Simulation summary

Task: estimate the r2SCAN+rVV10 result for 1L-MoSe₂ on 1L-WSe₂ (R-type, AbA CaC) (stacking labeled bottom to top, anions in uppercase, strained to a common lattice constant, applied out-of-plane field D/ε0, positive upward, fixed atomic positions) (remark: not checked against measurements).
Answer: energy relative to AbA BcB stacking at -2 V/nm 2.05 meV per unit cell, energy relative to AbA BcB stacking at -1 V/nm 1.55 meV per unit cell, energy relative to AbA BcB stacking at -0.4 V/nm 1.25 meV per unit cell, energy relative to AbA BcB stacking at 0 V/nm 1.05 meV per unit cell, energy relative to AbA BcB stacking at 0.4 V/nm 0.85 meV per unit cell and energy relative to AbA BcB stacking at 1 V/nm 0.55 meV per unit cell